Fe6CoPd5 (Immm), (001) surface, 11.2 Å film by EAM (force field) => surface energy γ 1.69 J m-2
PuTe2 (plutonium ditelluride) (P4/nmm), (100)-oriented surface, thickness t = 10.9 Å by HSE06 (remark: doubtful: it includes the strain energy of another functional's geometry) => surface energy γ 0.51 J m-2
CaP2Zr (R3m), (11-20)-oriented surface, thickness t = 5.7 Å by r2SCAN => surface energy γ 1.34 J m-2
Ag2Ba2CaS4 (C2/m), (010)-oriented surface, thickness t = 8.1 Å by r2SCAN => surface energy γ 0.86 J m-2
BiSn2Zn (R3m), (11-20)-oriented surface, thickness t = 4.4 Å by PBEsol => surface energy γ 0.39 J m-2
AgCu2 (P-3m1), (11-20)-oriented surface, thickness t = 4.0 Å by r2SCAN => surface energy γ 1.34 J m-2
Au2Nb (I4/mmm), (001)-oriented surface, thickness t = 18.1 Å by HISS (remark: doubtful: it includes the strain energy of another functional's geometry) => surface energy γ 1.18 J m-2
AgAl3Ga4 (C2/m), (010)-oriented surface, thickness t = 5.8 Å by optB88-vdW (remark: doubtful: it includes the strain energy of another functional's geometry) => surface energy γ 0.70 J m-2
MnTa2W (Pmma), (001)-oriented surface, thickness t = 8.8 Å by LDA (remark: doubtful: it includes the strain energy of another functional's geometry) => surface energy γ 3.32 J m-2
Cu3Au-type Cu3Pt, (111)-oriented surface, thickness t = 4.2 Å by MEAM (force field) => surface energy γ 1.37 J m-2
Ir3Sc2Y (P4/mmm), (101)-oriented surface, thickness t = 12.3 Å by SOGGA (remark: doubtful: it includes the strain energy of another functional's geometry) => surface energy γ 2.31 J m-2
Y3Sn7 (Cmmm), (010) surface, 13.1 Å film by SevenNet-0 (machine-learned potential) => surface energy γ 0.89 J m-2
SiV7 (I4/mmm), (100)-oriented surface, thickness t = 6.3 Å by r2SCAN => surface energy γ 2.66 J m-2
CaCuMg (P4/nmm), (100)-oriented surface, thickness t = 4.2 Å by SG4 (remark: doubtful: it includes the strain energy of another functional's geometry) => surface energy γ 0.79 J m-2
HfPt8 (I4/mmm), (100) surface, 4.2 Å film by HSE06 (remark: doubtful: it includes the strain energy of another functional's geometry) => surface energy γ 2.33 J m-2
MgNa2Se4Sn (I-4), (100)-oriented surface, thickness t = 10.3 Å by PBEsol => surface energy γ 0.32 J m-2